DFT-r2SCAN predicts that an In atom (bonded to 5 O and 1 H; to 6 O without the defect; 2.13 Å from the defect) at an O vacancy holding one H (charge +1; as H on metal; the missing O was bonded to 2 In, 1 Ga and 1 Zn; nearest metals Ga at 1.7 Å, In at 2.4 Å, Zn at 2.6 Å, In at 2.8 Å and Zn at 3.2 Å) in amorphous InGaZnO4 (remark: such values missed their lab check, which had only other elements; a learned potential made the glass) has a C_Q(¹¹⁵In) of 198 MHz and an asymmetry parameter of the nuclear quadrupole interaction of 0.41.